Simulation summary

crystal  symmetry  case  functional  remark  strain-induced shift in formation energy under -2% in-plane biaxial strain on (001), q = -2, EF = E_VBM [meV]
monoclinic ZrO2  P21/c  Cl on O's site next to Mg on Zr's site, in its lowest form at each charge  HSE  the supercell may bias an open shell's anisotropy; unreliable, as a carrier is only weakly bound; it may have changed its form; not checked against measurements  460